Calculated properties

Compound & Space group & System & experiment & Method & Formation energy [eV/atom] \\
\hline
tetragonal Lu$_{3}$ScV$_{4}$Ge$_{4}$ & No. 99 & - & - & r²SCAN & -0.7 \\
SrHfS4 & P42/mmc & - & - & r²SCAN+rVV10 & -1.6 \\
monoclinic Zn$_{2}$BeO$_{3}$ & No. 15 & - & - & r²SCAN & -2.0 \\
monoclinic K$_{4}$Fe$_{3}$GaO$_{8}$ & No. 9 & - & - & r²SCAN+U & -1.9 \\
MnRuGa6 & Pmn21 & - & - & r²SCAN & -0.2 \\
orthorhombic MnFe$_{6}$In$_{4}$AlO$_{18}$ & No. 38 & - & - & r²SCAN+U+rVV10 & -1.9 \\
triclinic Sr$_{2}$Sc$_{2}$B$_{4}$O$_{11}$ & No. 2 & - & - & r²SCAN & -3.1 \\
monoclinic Sr$_{2}$ZnO$_{2}$(SeO$_{4}$) & No. 14 & - & - & r²SCAN & -2.0 \\
monoclinic Mg$_{2}$Ga$_{2}$O$_{5}$ & No. 12 & no spin & - & r²SCAN & -2.5 \\
rhombohedral ZrMo$_{2}$Be$_{2}$C$_{4}$ & No. 166 & - & - & r²SCAN & -0.4 \\
rock-salt ZnO & Fm-3m & - & ZnO (P63mc): formation enthalpy = -83.17 kcal/mol (powder, 298 K, inactive, BET 0.5 m2/g) & r²SCAN & -1.5 \\
trigonal Be$_{15}$Al$_{4}$O$_{21}$ & No. 157 & - & - & HSE06 & -2.9 \\
Fe3AlO6 & Ia-3 & - & - & r²SCAN+U & -2.1 \\
CsBa2Au2Bi & P-3m1 & - & - & r²SCAN+rVV10 & -0.7 \\
monoclinic Li$_{2}$Zn$_{3}$P$_{2}$H$_{2}$ & No. 4 & - & - & r²SCAN & -0.4 \\
trigonal ZnSn$_{2}$Sb$_{2}$ & No. 156 & - & - & r²SCAN+rVV10 & 0.1 \\